First-principles data

* ScInS3 in Cmc21, No. 36, sulfur-on-indium antisite defect (S_{In}): DFT-HSE06 (remark: further charges may be stable) (+/-) charge transition level above the VBM 1.12 eV, (+/-) charge transition level below the CBM 1.55 eV
* BaTaF7 in Pa-3, No. 205, molybdenum-on-tantalum substitution (Mo_{Ta}): DD-RSH-CAM (+/0) charge transition level above the VBM 5.62 eV, (+/0) charge transition level below the CBM 6.09 eV, (0/-) charge transition level above the VBM 7.13 eV, (0/-) charge transition level below the CBM 4.58 eV
* orthorhombic BiTaO4, tungsten-on-tantalum substitution (W_{Ta}): DFT-HSE06 (+/0) charge transition level above the VBM 3.44 eV, (+/0) charge transition level below the CBM 1.01 eV
* monoclinic ZrO2 in P21/c, No. 14, defect pair of a silicon-on-zirconium substitution and a lanthanum-on-zirconium substitution (Si_{Zr}–La_{Zr}): PBE0 (remark: the host may rearrange around La_Zr–Si_Zr(+1); the host may rearrange around La_Zr–Si_Zr(+2)) (2+/+) charge transition level above the VBM 0.70 eV
* Zn5Te4S in Imm2, Te on Zn's site, site 2a at 0 0 0: DFT-HSE06 (+/0) charge transition level above the VBM 0.13 eV, (+/0) charge transition level below the CBM 1.84 eV, (0/-) charge transition level above the VBM 1.39 eV, (0/-) charge transition level below the CBM 0.57 eV, (-/2-) charge transition level above the VBM 1.41 eV, (-/2-) charge transition level below the CBM 0.56 eV
* Ag2CdSnSe3S in Cm, No. 8, fluorine-on-sulfur substitution (F_{S}): DFT-HSE06 (+/0) charge transition level above the VBM 0.81 eV, (+/0) charge transition level below the CBM 0.01 eV
* Sc3InS6 in R3, interstitial Sc: DFT-HSE06 (remark: further charges may be stable) (3+/2+) charge transition level above the VBM 1.63 eV, (3+/2+) charge transition level below the CBM 0.77 eV, (2+/+) charge transition level above the VBM 1.78 eV, (2+/+) charge transition level below the CBM 0.63 eV
* 4H-ZnS, zinc vacancy (V_{Zn}), site 2b at 1/3 2/3 0.25: DFT-HSE06 (remark: further charges may be stable) (2+/0) charge transition level above the VBM 0.64 eV, (2+/0) charge transition level below the CBM 2.77 eV, (0/2-) charge transition level above the VBM 0.99 eV, (0/2-) charge transition level below the CBM 2.42 eV